crystal  space group  system  functional  remark  result  observed
CdZn4S2Se3  Imm2  -  GGA-PBEsol  -  energy of formation -0.7 eV per atom  -
Mn8Ge  I4/mmm  -  GGA-PBEsol  -  lowest optical phonon at the zone centre (negative if imaginary) 97.29 cm⁻¹  -
Ba3SiO  Pm-3m  -  LC-ωPBE  -  calculated smallest direct gap 3.616 eV  -
Ca5MgIr2O12  P1  -  HSE06 hybrid DFT  -  net moment 0.3 μB per atom  -
Hf2CN  P4/nmm  -  DFT-LDA  -  volume 12 Å³ per atom  -
sulfur trioxide  P21/c  +1% biaxial strain in the (001) plane  HSE06+D3(BJ)  -  onset of strong absorption (10 per μm) 8.416 eV; reflectance at 589 nm 5.705 %; refractive index at 589 nm 1.628; extinction coefficient at 589 nm 0.000; refractive index at 193 nm 1.796; extinction coefficient at 193 nm 0.000  -
Sn2GeSeTe2  P3m1  -  PET-MAD-S 1.6 (machine-learned potential)  -  bulk modulus 28 GPa  -
Al3Cu3Pt  R3m  -  GGA-PBEsol  -  volume 14 Å³ per atom  -
Cd3Cr  Pm-3m  -  r2SCAN+SOC  not the ground state  net moment 1.0 μB per atom  -
AgCuSi4P6  Cm  -  r2SCAN meta-GGA  doubtful: it includes the strain energy of another functional's geometry  energy of formation -0.2 eV per atom  -
TaCo2B  P21/c  -  HSE06 hybrid DFT  -  density of states within about 0.4 eV of the Fermi level 0.200 states/eV per atom  -
Zr2TiS3Se3  R3  -  r2SCAN+D3(BJ)  -  energy of formation -1.6 eV per atom  -
VCuZn2  P4/mmm  -  N12  not the ground state  net moment 0.2 μB per atom  -
Ir2CaSrO6  C2/m  -  SevenNet-0 (machine-learned potential)  -  energy of formation -1.7 eV per atom  -
Hg6S5Se  C222  -  Stillinger-Weber (force field)  without LO-TO splitting  top optical phonon 346 cm⁻¹  -
Fe2Mo  P63/mmc  -0.75% biaxial strain in the (11-20) plane  GGA-PBEsol  -  lattice constant c 7.577 Å; density 9.901 g/cm³; mean distance to the nearest neighbour 2.399 Å; shortest distance from Fe to its first shell of neighbours 2.238 Å; longest distance from Fe to its first shell of neighbours 2.375 Å; strain normal to the (11-20) plane 0.557 %  unstrained Fe2Mo (C14, P63/mmc): a = 4.73, c = 7.72 Å